Computed values

Calculations on tetragonal BaYSe2F (P4/mmm) with r²SCAN+rVV10 yield a phonon free energy F_ph(50 K) of 25 meV/atom, a phonon free energy F_ph(100 K) of 18 meV/atom, a phonon free energy F_ph(200 K) of -9 meV/atom, a phonon free energy F_ph(298 K) of -47 meV/atom, a phonon free energy F_ph(600 K) of -206 meV/atom and a phonon free energy F_ph(1000 K) of -477 meV/atom.